Simulation summary

Ca-doped tetragonal (P42/nmc) HfO₂ with Ca on 6.25% of cation sites and compensating vacancies on 3.12% of O sites, on a (111) polar-phase template at -2% epitaxial strain, in its own energetically favored orientation, one Hf₃₀Ca₂O₆₂ quasirandom configuration by DFT-PBEsol (remark: not checked against measurements; the tetragonal cell is distorted, and is tetragonal only on average) => average high-frequency dielectric constant ε_∞ 5.00
tetragonal (P42/nmc) ZrO2 with N on 3.12% of the anion sites and F on 3.12% of the anion sites, stress-free, Zr32O60N2F2 cell by DFT (LDA) (remark: not checked against measurements) => average high-frequency dielectric constant ε_∞ 5.62
Al-Ta co-doped m-Hf₀.₅Zr₀.₅O₂ (P21/c), 12.5 cat% Al and 12.5 cat% Ta, stress-free, Hf₁₂Zr₁₂Al₄Ta₄O₆₄ SQS supercell, one configuration by DFT-r2SCAN (remark: not checked against measurements) => average high-frequency dielectric constant ε_∞ 4.66
tetragonal (P42/nmc) ZrO2 with Ge on 3.12% of the cation sites, stress-free, one quasi-random Zr31GeO64 cell by DFT-r2SCAN (remark: not checked against measurements) => average high-frequency dielectric constant ε_∞ 5.05
Sc-doped tetragonal (P42/nmc) ZrO₂ with Sc on 6.25% of cation sites and compensating vacancies on 1.56% of O sites, on a (001) polar-phase template at 0% epitaxial strain, in its own energetically favored orientation, one Zr₃₀Sc₂O₆₃ quasirandom configuration by DFT-PBEsol (remark: not checked against measurements) => average high-frequency dielectric constant ε_∞ 5.50
tetragonal Hf₀.₇₅Zr₀.₂₅O₂ (P42/nmc) whose O sites are 3.12% vacant, uncompensated, stress-free, Hf₂₄Zr₈O₆₂ SQS supercell, one configuration by DFT-r2SCAN (remark: not checked against measurements) => average high-frequency dielectric constant ε_∞ 5.20
monoclinic (P21/c) ZrO2 with Co on 9.38% of the cation sites and compensating vacancies on 4.69% of the O sites, stress-free, one quasi-random Zr29Co3O61 cell by DFT-HSE06 (remark: not checked against measurements) => average high-frequency dielectric constant ε_∞ 4.41
Ga-Ta co-doped m-ZrO₂ (P21/c), 3.12 cat% Ga and 3.12 cat% Ta, stress-free, Zr₃₀GaTaO₆₄ SQS supercell, one configuration by DFT-HSE06 (remark: not checked against measurements) => average high-frequency dielectric constant ε_∞ 4.52